Computed values

Formula	Space group	Case	Functional	Remark	Result	measured
wurtzite AlN containing 4.17 at.% boron relative to total cations	-	zero pressure, one Al46B2N48 SQS	DFT-PBEsol	the same calculation in HSE06 missed its lab check	calculated band gap (counting any defect levels) 4.14 eV	-
gaseous Nb(SH)2⁻	-	quintet, anion of: bis(sulfanyl)niobium	ωB97M-V//ωB97X-D3(BJ)	a ground state's spin is unsure	electronic energy of the triplet relative to the quintet 0.02 eV	-
titanium(III) nitride	Fm-3m	(375) slab, unreconstructed, vicinal to N-ended (111), second lowest-energy edge termination in PBEsol at midway chemical potentials, whose least coordinated atom is N with 2 neighbours, stoichiometric	DFT-PBEsol	not checked against measurements	work function 6.33 eV	TiN (Fm-3m): work function = 3.75 eV
D024 ZrPd3	-	structure optimized with r2SCAN	DFT-PBEsol	-	product ρλ of resistivity and mean free path (constant mean free path, along a) 44.4 ×10⁻¹⁶ Ω m²; product ρλ of resistivity and mean free path (constant mean free path, along c) 25.5 ×10⁻¹⁶ Ω m²; product ρλ of resistivity and mean free path (constant mean free path, from the conductivity's mean over directions) 35.6 ×10⁻¹⁶ Ω m²	-
monoclinic (P21/c) ZrO2 with Y on 6.25% of the cation sites and compensating vacancies on 1.56% of the O sites	-	clamped to the polar phase's (001) plane at -3% biaxial strain, in its own lowest orientation, one quasi-random Zr30Y2O63 cell	DFT-r2SCAN	not checked against measurements	energy relative to the polar Pca21 film -25.7 meV per formula unit	-
zircon-type hafnium(IV) silicate	-	oxygen-site sulfur	r²SCAN with HSE06 band edges	an unsure finite-size correction	zero phonon line (electron capture at charge +4) 5.50 eV; relaxation energy (electron capture at charge +4) 2.83 eV; mean phonon energy (electron capture at charge +4) 52 meV; lower bound on the Huang Rhys factor (electron capture at charge +4) 54.4; classical barrier to nonradiative capture (electron capture at charge +4) 0.63 eV; emission width at 300 K (electron capture at charge +4) 1.03 eV	-
Al(O2CH)2 → Al(O2CH) + O2CH (gas phase)	-	-	r²SCAN-D4//ωB97X-D3(BJ)	not checked against measurements	bond dissociation energy at 0 K 3.93 eV	-
alpha-quartz silicon(IV) oxide	-	boron–magnesium complex (B_Si–Mg_Si), charge -1, C1 symmetry, local vibrational mode: the 4th highest of 4, in a phonon gap	DFT-r2SCAN	its lab check passed, but had no case like this; may lie within the host's longitudinal optical band	harmonic wavenumber 895 cm-1; harmonic wavenumber (¹⁰B in place of ¹¹B at the defect's B) 901 cm-1	-
H-saturated Ge(100)-(2×1) dimer surface, one H per dimer atom	-	reaction Ge-H* + Hf(NMe2)4 → Ge-Hf(NMe2)3* + HNMe2 (ligand exchange on a hydrogen-ended surface), 1.28 nm² slab cell	r²SCAN+rVV10	-	zero-point correction to the activation barrier (from the adsorbed state) -0.03 eV; zero-point correction to the transition-state energy (relative to the separated reactants) -0.02 eV; zero-point correction to the adsorption energy before reaction 0.01 eV; zero-point correction to the reaction energy (from the separated reactants to the separated products) 0.12 eV	-
reaction Rh(EtCp)(CO)2* → Rh(cyclo[C(CHCH3)CHCHCHCH])(CO)2* + H* on Rh(111)	-	-	optB88-vdW//rev-vdW-DF2	the same calculation in rev-vdW-DF2 missed its lab check; it probably has a faster way to split	activation barrier from the adsorbed reactant 0.62 eV; energy of the transition state relative to the gas-phase reactant -2.80 eV	-
gas-phase reaction SiCl3(NC4H8) → SiCl3 + NC4H8	-	NC4H8: pyrrolidino	a collision-limit estimate on r²SCAN-D4//PBE0-D3(BJ)	not checked against measurements	log10 of an upper bound on the high-pressure rate constant in s⁻¹ (200 °C) -20.7; log10 of an upper bound on the high-pressure rate constant in s⁻¹ (300 °C) -13.6; log10 of an upper bound on the high-pressure rate constant in s⁻¹ (400 °C) -8.7	-
polar orthorhombic (Pca21) ZrO2 with Sc on 6.25% of the cation sites and compensating vacancies on 1.56% of the O sites	-	(001) film at 0% biaxial strain, one quasi-random Zr30Sc2O63 cell, single domain, axis 1 the long one and 3 along the polarization as counted from fluorite	DFT-PBEsol	not checked against measurements	elastic constant C11 353 GPa; elastic constant C22 367 GPa; elastic constant C33 366 GPa; elastic constant C23 126 GPa; elastic constant C13 112 GPa; elastic constant C12 143 GPa	-
HfZrO4	Pc	interstitial H next to interstitial H, an ordered alloy, in its lowest form at each charge	DD-r²SCAN	not checked against measurements	relaxation volume (charge -2, Fermi level at the valence band top) 6.1 Å³; relaxation volume (charge -2, Fermi level at the conduction band bottom) 1.8 Å³; slope of the formation energy with tensile biaxial strain in the (001) plane (charge -2, Fermi level at the valence band top) -17 meV/%; slope of the formation energy with tensile strain under uniaxial stress along [100] (charge -2, Fermi level at the valence band top) 86 meV/%	-
a-InGaZnO4	-	Zn atom (neighbours O at 1.85, 1.91, 1.96 and 2.16 Å; nearest metal Zn at 2.75 Å; 2.4 Å from the defect) at an O vacancy (charge +2; the missing O was bonded to 1 In, 1 Ga and 1 Zn; nearest metals In at 2.1 Å, Ga at 2.3 Å, Zn at 2.4 Å, In at 3.0 Å and In at 3.4 Å)	DFT-r2SCAN	such values missed their lab check; a learned potential made the glass	quadrupole coupling C_Q of ⁶⁷Zn 32.7 MHz; field-gradient asymmetry η 0.69	-
the gas-phase reaction WF3 → WF2 + F	-	-	PBE0-D3(BJ)	spin-orbit coupling is treated only roughly; a ground state's spin is unsure	bond dissociation enthalpy at 298 K 544.1 kJ/mol; reaction entropy at 298 K and 1 bar 111 J/(mol K)	-
Me-amd* + SiCl3* formation from SiCl3N(C(CH3)(NCH3))(CH3)* on (100)-oriented, Co/Si-terminated CoSi	-	Me-amd: N,N'-dimethylacetamidinate	harmonic transition-state theory on rev-vdW-DF2	this method missed its lab check on barriers; DFT didn't follow the whole path	log10 of the backward rate constant in s⁻¹ (300 °C, per site at unit coverages) -4.5; log10 of the reaction probability per collision from the gas (300 °C) 0.0	-